First-principles data

Crystal	Symmetry	Case	Functional	Remark	Result
NbWS4	P2/m	-	GFN1-xTB (tight binding)	-	density of states within about 0.4 eV of the Fermi level 0.659 states/eV per atom; highest zone-centre vibration of the computed cell 392.9 cm⁻¹
Hf4ZrS9Te	P3m1	+3% uniaxial strain along [11-20], other dimensions held	optB88-vdW	-	density of states within about 0.4 eV of the Fermi level 0.226 states/eV per atom; energy relative to the unstrained cell 8.175 meV/atom; uniaxial stress, positive in tension 3.796 GPa
Cu2PbGe3As6	P1	-	DFT (r2SCAN)	-	density of states within about 0.4 eV of the Fermi level 0.122 states/eV per atom; highest zone-centre vibration of the computed cell 271.1 cm⁻¹; energy of mixing from CuGe2As3 and CuPb2As3 in the Cc structure 12.85 meV/atom
ZrTaSn2S8	C2/m	-	DFT (r2SCAN)	-	density of states within about 0.4 eV of the Fermi level 0.247 states/eV per atom
ScNiRh2B2	Cccm	-	DFT-PBEsol	-	density of states within about 0.4 eV of the Fermi level 0.415 states/eV per atom; shear modulus (Hill average) 120.6 GPa; Young's modulus (Hill average) 308.6 GPa; highest zone-centre vibration of the computed cell 770.9 cm⁻¹; Poisson's ratio (Hill average) 0.280; longitudinal speed of sound in a polycrystal 7.097 km/s
Mn3MoCo4	I4/mmm	-	DFT-PBEsol	doubtful	density of states within about 0.4 eV of the Fermi level 0.924 states/eV per atom; spin polarisation near the Fermi level -8.06 %; shear modulus (Hill average) 144.4 GPa; Young's modulus (Hill average) 360.6 GPa; highest zone-centre vibration of the computed cell 300.3 cm⁻¹; largest spin moment on one atom 2.283 μB
Ti4AlSb	P-1	-	HISS	-	density of states within about 0.4 eV of the Fermi level 0.558 states/eV per atom
Ti2WC2	Cm	-	hybrid DFT (HSE06)	-	density of states within about 0.4 eV of the Fermi level 0.183 states/eV per atom
ScHfRh2	Fm-3m	-	TM	-	density of states within about 0.4 eV of the Fermi level 0.711 states/eV per atom
body-centered cubic Mo	-	-	hybrid DFT (HSE06)	-	density of states within about 0.4 eV of the Fermi level 0.472 states/eV per atom
Ti2V4CN5	P3m1	on the lattice of Ti2W4CN5	DFT (r2SCAN)	-	density of states within about 0.4 eV of the Fermi level 0.355 states/eV per atom; spin polarisation near the Fermi level -13.53 %; largest spin moment on one atom 0.703 μB
Y2Rh2PbSi	Imma	-	r2SCAN+SOC	-	density of states within about 0.4 eV of the Fermi level 0.649 states/eV per atom; energy of mixing from YRhSi and YRhPb in the P4/nmm structure 56.28 meV/atom